DFT results

DFT-r2SCAN run on Sr2ZrSnO6 in No. 127 finished: energy difference ΔE with respect to the I4/m ordered configuration = 9.371 meV/atom
RPBE run on Sr2HfTiO6 in P4/mbm (remark: doubtful: it includes the strain energy of another functional's geometry) finished: energy difference ΔE with respect to the I4/m ordered configuration = 0.317 meV/atom